According to r²SCAN, WTaS3Te (space group P3m1) (under uniaxial strain of +2% in the [1-100] direction) has a computed band gap of 0.00 eV.